Zr2GeSiTe2 (P-4m2) | r²SCAN+rVV10 | NN Ge–Si separation 2.63 Å | NN Zr–Ge separation 2.84 Å | NN Zr–Te separation 2.94 Å
ZnPuF6·3H2O (P-1) | r²SCAN+U | NN O–H separation 0.97 Å | NN H–F separation 1.67 Å | NN Zn–F separation 1.99 Å | NN Pu–F separation 2.23 Å